Crystal, Space group, Theory, Elastic tensor component C44 [GPa], Voigt-Reuss-Hill Poisson ratio ν_VRH, Polycrystalline P-wave velocity [km/s], Transverse wave speed cT in a polycrystalline solid [km/s], Debye temperature ΘD from the average sound velocity [K]
hexagonal Al3NiNb2, P6_3/mmc, MACE-MPA-0 (machine-learned potential), 89.13, 0.250, 6.981, 4.030, 538.8